DFT results

Ag$_2$RuBr$_6$ (#148), free-standing 2D crystal, 1L; rVV10+SOC; largest atomic spin magnetic moment 1.112 Bohr magnetons
Sb6S4Te5 (C2/m), sheet, 1 layer; r²SCAN+D3(BJ); energy of cleavage 0.31 J m⁻²
YB$_6$ (yttrium hexaboride) (#221), substitutional Ru impurity at the Y site (RuY), site fraction 1/8; r²SCAN+SOC; energy of substitution 4.97 eV
Ba$_2$LaAg$_6$(10$\bar{1}$0) slab (#191), 21.6 Å slab; PBEsol; surface energy σ 0.73 J m⁻²